DFT results

InGa8 (I4/mmm, #139); DFT-r2SCAN; mean atoms-in-molecules (AIM) charge on In 0.21 e; mean atoms-in-molecules (AIM) charge on Ga -0.03 e